First-principles data

We ran DFT-r2SCAN on an O vacancy with added F near the Al2O3/GaN(0001) interface (interface 1 between GaN (Ga face, (0001)) and amorphous Al2O3, 4.8 Å into the Al2O3) (remark: one site in one model; a lower state of another sort isn't counted; a lower structure may be missing; not checked against measurements) and found that its binding energy (positive if bound) relative to a free F atom (Fermi level at the VBM of GaN) is 5.63 eV and its binding energy (positive if bound) relative to a free F atom (Fermi level at mid-gap of GaN) is 6.82 eV.
When the oxygen-vacancy–fluorine complex near the interface of SiO2-capped polar GaN (interface 1 between GaN (Ga face, (0001)) and amorphous SiO2, 1.2 Å into the SiO2) is calculated with HISS (remark: one site in one model; includes a wider rearrangement of the stack; not checked against measurements), the binding energy (positive if bound) relative to a free F atom (Fermi level at the CBM of GaN) is 6.34 eV.